Relaxed structures from a DFT study of an adatom of Co on free-standing monolayer 1T-SnS2

They can include metastable forms and reference structures, such as a clean host or a free molecule. Learned potentials proposed many of the starting structures, and made any amorphous part.

A slab (CoS72Sn36, net moment 3 μB), relaxed in HSE06:
109
Lattice="21.9573 0 0 -10.9787 19.0156 0 0 0 19" pbc="T T F"
S 2.027 1.17 7.8
S 19.93 1.171 7.8
S 10.979 16.675 7.8
S 5.508 1.056 7.989
S 9.156 1.059 7.993
S 12.802 1.059 7.993
S 16.449 1.056 7.989
S 0 4.233 7.991
S 3.669 4.242 7.988
S 7.328 4.231 7.989
S 10.979 4.226 7.996
S 14.63 4.231 7.989
S 18.289 4.242 7.989
S -1.826 7.404 7.987
S 1.826 7.404 7.987
S 5.495 7.4 7.992
S 9.149 7.395 7.996
S 12.808 7.395 7.996
S 16.463 7.4 7.993
S -3.66 10.564 7.989
S 0 10.567 7.989
S 3.66 10.564 7.988
S 7.318 10.558 7.992
S 10.979 10.555 7.989
S 14.64 10.558 7.993
S -5.479 13.733 7.988
S -1.827 13.732 7.989
S 1.828 13.732 7.989
S 5.48 13.733 7.987
S 9.14 13.717 7.989
S 12.818 13.718 7.989
S -7.312 16.899 7.992
S -3.654 16.895 7.988
S 0 16.903 7.989
S 3.654 16.895 7.987
S 7.313 16.899 7.991
Sn 0 0 8.688
Sn 3.68 -0.002 9.433
Sn 10.979 0 9.443
Sn 18.277 -0.002 9.433
Sn -1.838 3.188 9.433
Sn 1.838 3.188 9.433
Sn 5.501 3.176 9.432
Sn 9.152 3.17 9.447
Sn 12.806 3.17 9.447
Sn 16.457 3.176 9.432
Sn 7.321 6.34 9.447
Sn 10.979 6.339 9.448
Sn 14.636 6.34 9.447
Sn -3.663 6.351 9.441
Sn 0 6.354 9.444
Sn 3.664 6.351 9.44
Sn -5.489 9.508 9.443
Sn -1.83 9.512 9.438
Sn 1.83 9.512 9.438
Sn 5.489 9.508 9.443
Sn 9.149 9.505 9.447
Sn 12.809 9.505 9.447
Sn -7.31 12.668 9.441
Sn -3.656 12.675 9.439
Sn 0 12.677 9.439
Sn 3.657 12.675 9.438
Sn 7.311 12.668 9.441
Sn 10.979 12.664 9.433
Sn -9.137 15.83 9.433
Sn -5.476 15.839 9.445
Sn -1.826 15.845 9.439
Sn 1.827 15.845 9.438
Sn 5.476 15.839 9.445
Sn 9.137 15.83 9.433
Sn -3.647 19.013 9.441
Sn 3.647 19.013 9.441
S 3.651 2.108 10.869
S 7.319 2.119 10.892
S 10.979 2.112 10.897
S 14.638 2.119 10.892
S 18.307 2.108 10.869
S -1.84 5.301 10.885
S 1.84 5.301 10.885
S 5.495 5.28 10.892
S 9.15 5.283 10.897
S 12.808 5.283 10.897
S 16.463 5.28 10.892
S -3.661 8.458 10.893
S 0 8.461 10.893
S 3.661 8.458 10.892
S 7.319 8.452 10.897
S 10.979 8.451 10.897
S 14.639 8.452 10.897
S -5.484 11.616 10.893
S -1.829 11.621 10.891
S 1.83 11.621 10.891
S 5.484 11.616 10.892
S 9.154 11.618 10.892
S 12.804 11.618 10.893
S -7.308 14.772 10.886
S -3.651 14.785 10.894
S 0 14.79 10.891
S 3.652 14.785 10.894
S 7.308 14.772 10.885
S 10.979 14.8 10.869
S -5.468 17.959 10.885
S -1.823 17.957 10.893
S 1.823 17.957 10.893
S 5.468 17.959 10.885
S 0 2.293 10.969
S -8.992 17.869 10.969
S 8.993 17.869 10.968
Co 0 0 11.2

A slab (CoS72Sn36, charge -1, net moment 2 μB), relaxed in HSE06:
109
Lattice="21.9573 0 0 -10.9787 19.0156 0 0 0 19" pbc="T T F"
S 2.03 1.16 7.814
S 19.93 1.166 7.819
S 10.984 16.679 7.804
S 16.452 1.046 8.006
S 5.507 1.052 8.005
S 9.154 1.052 8.003
S 12.803 1.055 8.004
S -0.006 4.244 8.011
S 3.667 4.25 8.007
S 7.321 4.238 8
S 10.982 4.232 8.004
S 14.63 4.237 8.001
S 18.299 4.25 8.008
S -1.825 7.397 8.004
S 1.825 7.401 8.004
S 5.491 7.393 8.005
S 9.148 7.392 8.005
S 12.809 7.388 8.005
S 16.465 7.396 8.006
S -3.663 10.572 7.999
S 0.003 10.575 7.999
S 3.655 10.572 7.999
S 7.32 10.566 8.003
S 10.975 10.563 7.999
S 14.643 10.566 8.003
S -5.482 13.727 8.001
S -1.829 13.73 8
S 1.827 13.726 7.999
S 5.48 13.73 8.002
S 9.139 13.711 8.005
S 12.818 13.714 8.005
S -7.315 16.909 8.006
S -3.653 16.903 8
S -0.004 16.91 7.998
S 3.658 16.902 8.001
S 7.305 16.909 8.007
Sn -10.976 19.01 8.693
Sn 5.497 3.176 9.45
Sn 10.978 12.665 9.448
Sn 7.33 -0.001 9.456
Sn 10.979 0 9.454
Sn -1.833 3.186 9.462
Sn 1.834 3.187 9.461
Sn 9.15 3.171 9.458
Sn 12.808 3.17 9.459
Sn 16.461 3.174 9.451
Sn -3.661 6.349 9.46
Sn 3.662 6.349 9.46
Sn 7.32 6.34 9.459
Sn 10.979 6.339 9.457
Sn 14.638 6.339 9.459
Sn 0.001 6.353 9.466
Sn -5.489 9.508 9.456
Sn -1.83 9.512 9.452
Sn 1.83 9.512 9.452
Sn 5.489 9.508 9.455
Sn 9.149 9.505 9.458
Sn 12.808 9.505 9.458
Sn -7.313 12.669 9.456
Sn -3.658 12.676 9.451
Sn 0 12.678 9.451
Sn 3.657 12.676 9.451
Sn 7.312 12.669 9.457
Sn -9.139 15.832 9.453
Sn -5.479 15.84 9.463
Sn -1.828 15.846 9.45
Sn 1.828 15.846 9.45
Sn 5.479 15.84 9.463
Sn 9.138 15.832 9.455
Sn -7.301 19.014 9.454
Sn 3.65 19.014 9.457
Sn 7.302 19.012 9.456
S 3.662 2.097 10.895
S 7.32 2.113 10.909
S 10.982 2.107 10.91
S 14.632 2.112 10.91
S 18.308 2.098 10.896
S -1.839 5.31 10.911
S 1.842 5.315 10.912
S 5.497 5.285 10.91
S 9.152 5.291 10.909
S 12.807 5.286 10.909
S 16.462 5.289 10.911
S 7.324 8.444 10.911
S 10.976 8.441 10.91
S 14.641 8.444 10.911
S -3.666 8.454 10.91
S 0.004 8.458 10.912
S 3.66 8.453 10.909
S -5.484 11.619 10.907
S -1.829 11.629 10.904
S 1.83 11.625 10.904
S 5.485 11.622 10.907
S 9.154 11.617 10.908
S 12.804 11.621 10.908
S -7.311 14.762 10.906
S -3.647 14.778 10.91
S -0.003 14.784 10.904
S 3.654 14.778 10.91
S 7.303 14.761 10.908
S 10.985 14.785 10.894
S -5.465 17.967 10.905
S -1.822 17.961 10.906
S 1.822 17.965 10.907
S 5.466 17.961 10.906
S -0.004 2.279 11.005
S -8.988 17.872 10.999
S 8.993 17.881 11
Co 10.977 19.013 11.196

A slab (CoS72Sn36, charge +2, net moment 3 μB), relaxed in rev-vdW-DF2:
109
Lattice="22.0974 0 0 -11.0487 19.1369 0 0 0 19" pbc="T T F"
S 20.114 1.146 7.853
S 1.999 1.155 7.875
S 11.049 16.831 7.871
S 16.546 1.069 8.048
S 18.395 4.274 8.046
S 12.9 13.777 8.048
S 5.567 1.076 8.052
S 9.217 1.063 8.094
S 12.885 1.063 8.091
S 0.001 4.242 8.089
S 3.692 4.271 8.076
S 7.379 4.265 8.078
S 11.047 4.255 8.086
S 14.715 4.262 8.067
S -1.835 7.442 8.11
S 1.838 7.439 8.12
S 5.524 7.447 8.106
S 9.206 7.442 8.092
S 12.887 7.441 8.085
S 16.571 7.447 8.09
S -3.681 10.634 8.116
S 0.001 10.632 8.127
S 3.682 10.632 8.124
S 7.362 10.629 8.105
S 11.045 10.613 8.076
S 14.737 10.623 8.092
S -5.526 13.831 8.115
S -1.842 13.821 8.126
S 1.842 13.82 8.127
S 5.525 13.826 8.118
S 9.197 13.805 8.073
S -7.393 17.027 8.112
S -3.693 17.007 8.117
S -0.001 17.008 8.116
S 3.686 17.005 8.11
S 7.374 17.014 8.086
Sn 0.005 -0.001 8.657
Sn 3.786 0.032 9.519
Sn 18.34 0.008 9.512
Sn 1.871 3.247 9.548
Sn 5.56 3.218 9.55
Sn 16.538 3.209 9.532
Sn 20.208 3.252 9.511
Sn 11.041 12.713 9.546
Sn 12.914 15.841 9.514
Sn 9.173 15.895 9.544
Sn 7.406 0.001 9.583
Sn 11.053 0 9.591
Sn 14.703 -0.001 9.576
Sn 9.219 3.196 9.577
Sn 12.881 3.195 9.572
Sn -3.697 6.405 9.576
Sn -0.002 6.413 9.609
Sn 3.695 6.404 9.595
Sn 7.375 6.388 9.584
Sn 11.048 6.379 9.578
Sn 14.722 6.384 9.572
Sn -5.523 9.565 9.59
Sn -1.841 9.578 9.608
Sn 1.841 9.579 9.614
Sn 5.524 9.569 9.602
Sn 9.204 9.556 9.582
Sn 12.89 9.555 9.575
Sn -7.347 12.722 9.581
Sn 7.35 12.736 9.592
Sn -3.672 12.751 9.609
Sn 0.001 12.757 9.618
Sn 3.674 12.753 9.613
Sn -5.491 15.928 9.619
Sn -1.83 15.941 9.61
Sn 1.834 15.942 9.608
Sn 5.495 15.932 9.607
S 3.654 2.103 11.008
S 14.752 2.128 11.047
S 18.454 2.105 10.988
S 16.582 5.298 11.046
S 11.055 14.923 11.003
S -9.193 18.065 11.041
S -0.012 2.146 11.068
S 7.352 2.127 11.055
S 11.051 2.128 11.069
S -1.847 5.295 11.058
S 1.836 5.302 11.077
S 5.518 5.302 11.065
S 9.206 5.313 11.066
S 12.895 5.313 11.06
S -3.685 8.499 11.083
S -0.003 8.505 11.102
S 3.682 8.502 11.095
S 7.368 8.505 11.079
S 11.05 8.508 11.065
S 14.731 8.503 11.068
S -5.527 11.693 11.085
S -1.843 11.693 11.102
S 1.842 11.695 11.105
S 5.527 11.698 11.094
S 9.217 11.708 11.063
S 12.881 11.707 11.052
S -7.383 14.886 11.063
S -3.68 14.882 11.104
S 0.001 14.886 11.102
S 3.682 14.887 11.101
S 7.376 14.897 11.074
S -5.535 18.086 11.065
S -1.84 18.076 11.087
S 1.847 18.078 11.084
S 5.54 18.088 11.058
S 9.184 18.074 11.067
Co -11.02 19.122 11.147

A slab (CoS72Sn36, charge +1, net moment 2 μB), relaxed in rev-vdW-DF2:
109
Lattice="22.0974 0 0 -11.0487 19.1369 0 0 0 19" pbc="T T F"
S 1.981 1.144 7.853
S 20.117 1.144 7.852
S 11.049 16.849 7.852
S 5.54 1.063 8.037
S 16.557 1.063 8.037
S 0 4.262 8.045
S 3.69 4.267 8.039
S 7.372 4.257 8.046
S 14.725 4.257 8.046
S 18.407 4.267 8.039
S 11.049 10.624 8.047
S 9.199 13.807 8.037
S 12.899 13.807 8.038
S -7.358 17.006 8.044
S 7.358 17.006 8.043
S 9.21 1.063 8.056
S 12.887 1.063 8.056
S 11.049 4.253 8.052
S -1.84 7.446 8.065
S 1.84 7.446 8.065
S 5.525 7.445 8.058
S 9.207 7.442 8.053
S 12.89 7.442 8.054
S 16.572 7.445 8.059
S -3.682 10.632 8.068
S 0 10.632 8.07
S 3.682 10.632 8.066
S 7.364 10.629 8.057
S 14.734 10.629 8.059
S -5.521 13.82 8.064
S -1.841 13.82 8.069
S 1.84 13.82 8.068
S 5.521 13.82 8.062
S -3.681 17.007 8.062
S 0 17.01 8.064
S 3.681 17.008 8.061
Sn 0 0 8.724
Sn 11.049 0 9.546
Sn -1.86 3.233 9.51
Sn 1.859 3.233 9.51
Sn 5.541 3.199 9.521
Sn 9.212 3.192 9.539
Sn 12.885 3.192 9.539
Sn 16.556 3.199 9.521
Sn -3.69 6.397 9.546
Sn 3.69 6.397 9.545
Sn 7.37 6.382 9.54
Sn 11.049 6.379 9.539
Sn 14.727 6.382 9.541
Sn -5.524 9.569 9.55
Sn 5.524 9.569 9.548
Sn 9.207 9.563 9.54
Sn 12.891 9.563 9.541
Sn -7.354 12.743 9.545
Sn 7.354 12.743 9.544
Sn 11.049 12.738 9.522
Sn -9.179 15.91 9.509
Sn 9.178 15.909 9.508
Sn -7.318 19.131 9.509
Sn -3.664 19.134 9.543
Sn 3.664 19.134 9.542
Sn 7.319 19.131 9.508
Sn 0 6.406 9.554
Sn -1.842 9.576 9.556
Sn 1.841 9.576 9.555
Sn -3.676 12.754 9.555
Sn 0 12.758 9.557
Sn 3.676 12.754 9.553
Sn -5.501 15.934 9.552
Sn -1.835 15.944 9.553
Sn 1.835 15.944 9.552
Sn 5.501 15.934 9.551
S 3.654 2.109 10.977
S 7.355 2.126 11.019
S 11.049 2.127 11.028
S 14.742 2.126 11.019
S 18.443 2.109 10.977
S 0 2.173 11.036
S -1.841 5.318 11.027
S 1.841 5.318 11.026
S 5.52 5.306 11.021
S 9.206 5.315 11.024
S 12.892 5.314 11.025
S 16.578 5.306 11.021
S -3.684 8.506 11.039
S 0 8.51 11.044
S 3.684 8.506 11.038
S 7.367 8.505 11.029
S 11.048 8.507 11.025
S 14.731 8.505 11.031
S -5.524 11.694 11.038
S -1.841 11.695 11.044
S 1.842 11.695 11.043
S 5.524 11.694 11.037
S 9.212 11.704 11.02
S 12.884 11.704 11.021
S -7.364 14.884 11.025
S -3.679 14.882 11.042
S 0 14.885 11.042
S 3.679 14.882 11.041
S 7.363 14.884 11.024
S 11.048 14.918 10.977
S -9.167 18.051 11.034
S -5.522 18.072 11.024
S -1.84 18.074 11.036
S 1.84 18.074 11.035
S 5.522 18.072 11.024
S 9.167 18.05 11.034
Co -0.001 0 11.148

A slab (CoS72Sn36, net moment 1 μB), relaxed in rev-vdW-DF2:
109
Lattice="22.0974 0 0 -11.0487 19.1369 0 0 0 19" pbc="T T F"
S 2.009 1.161 7.872
S 20.105 1.167 7.872
S 11.062 16.828 7.872
S 5.532 1.059 8.143
S 16.567 1.052 8.141
S 11.044 4.248 8.144
S 14.723 4.248 8.129
S 0.005 4.288 8.096
S 3.683 4.262 8.142
S 7.362 4.251 8.148
S 18.398 4.272 8.101
S 9.201 7.44 8.144
S 12.884 7.439 8.129
S 16.568 7.444 8.116
S -1.838 7.456 8.114
S 1.851 7.454 8.137
S -3.678 10.634 8.117
S 0.009 10.639 8.132
S 3.687 10.636 8.149
S 11.041 10.626 8.129
S 14.731 10.626 8.116
S -5.511 13.817 8.114
S -1.83 13.825 8.132
S 1.846 13.824 8.148
S 9.194 13.821 8.14
S 12.899 13.797 8.1
S -7.332 16.997 8.095
S -3.668 17.013 8.137
S 0.006 17.012 8.149
S 7.334 16.993 8.127
S 9.208 1.063 8.152
S 12.892 1.06 8.152
S 5.524 7.443 8.152
S 7.363 10.635 8.152
S 5.521 13.821 8.156
S 3.681 17.009 8.156
Sn 0.006 0.003 8.684
Sn 11.049 -0.001 9.638
Sn -1.85 3.231 9.559
Sn 1.828 3.205 9.605
Sn 5.52 3.187 9.628
Sn 9.205 3.189 9.635
Sn 12.889 3.189 9.628
Sn 16.571 3.191 9.607
Sn -3.685 6.396 9.599
Sn 0 6.399 9.61
Sn 3.68 6.385 9.635
Sn 7.364 6.377 9.635
Sn 11.046 6.378 9.623
Sn 14.73 6.379 9.61
Sn -5.522 9.57 9.6
Sn -1.839 9.575 9.605
Sn 1.844 9.575 9.626
Sn 5.524 9.569 9.638
Sn 9.206 9.568 9.628
Sn 12.889 9.567 9.609
Sn -7.352 12.748 9.599
Sn -3.676 12.757 9.605
Sn 0.004 12.76 9.622
Sn 3.683 12.759 9.639
Sn 7.36 12.759 9.643
Sn 11.049 12.755 9.607
Sn -9.176 15.919 9.558
Sn -5.507 15.937 9.609
Sn -1.835 15.946 9.626
Sn 1.842 15.947 9.639
Sn 5.517 15.943 9.647
Sn 9.194 15.949 9.614
Sn -7.36 19.117 9.605
Sn -3.679 19.132 9.636
Sn 3.681 19.132 9.644
Sn 7.361 19.125 9.615
Co 0.079 0.047 11.07
S 3.652 2.11 11.085
S 7.356 2.125 11.117
S 11.049 2.129 11.119
S 14.74 2.134 11.11
S 18.448 2.143 11.061
S -0.069 2.195 11.12
S -1.851 5.344 11.075
S 1.831 5.327 11.104
S 5.518 5.308 11.117
S 9.209 5.317 11.116
S 12.892 5.32 11.104
S 16.577 5.318 11.086
S -3.687 8.513 11.087
S -0.003 8.515 11.1
S 3.68 8.506 11.119
S 7.369 8.505 11.119
S 11.053 8.506 11.103
S 14.735 8.507 11.09
S -5.52 11.687 11.087
S -1.843 11.694 11.097
S 1.839 11.695 11.115
S 5.525 11.689 11.126
S 9.218 11.699 11.109
S 12.894 11.697 11.086
S -7.346 14.862 11.075
S -3.676 14.877 11.1
S -0.001 14.882 11.115
S 3.679 14.882 11.128
S 7.355 14.879 11.124
S 11.079 14.905 11.06
S -9.186 17.981 11.117
S -5.52 18.059 11.104
S -1.842 18.071 11.12
S 1.837 18.078 11.127
S 5.514 18.068 11.125
S 9.265 18.106 11.08
